splitting of HCOOH* into HCO* and OH* on the (110) face of molybdenum with preadsorbed bromine at 5.3 × 10¹⁴ cm⁻² (1.12 nm² of surface per periodic cell) was studied in harmonic transition-state theory on RPBE//rev-vdW-DF2 (remark: the layer rearranges into a higher form than its reference, and a lower one may exist), where its log10 kb (s⁻¹ per site, unit coverages) at 300 °C equals -0.6.
Within harmonic transition-state theory on rev-vdW-DF2, on Ru(0001), the step SiH₃OC(CH₃)(CHC(CH₃)(O))(a) → acac(a) + SiH₃(a) (acac: acetylacetonate) (remark: this method missed its lab check on barriers; it probably has a faster way to split; only an estimate, as no saddle converged; a reactant or product has no intact minimum) is found to have a log10 kb (s⁻¹ per site, unit coverages) at 300 °C of 4.5.